| formula | space group | system | theory | electronic density of states near the Fermi level (within about 0.2 eV) [states/eV per atom] |
|---|---|---|---|---|
| CuPtRhNb(100) slab | #119 | 3.9 Å thin film | LDA | 0.527 |
| Al4RhLa2Ge2(100) slab | #139 | 8.5 Å thin film | PBEsol | 0.585 |
| Pd2Te2SeS | #156 | 2D sheet, 3L | LDA | 0.398 |
| Ta3Mo | Pmma | (100) surface, 11.5 Å film | WC | 1.133 |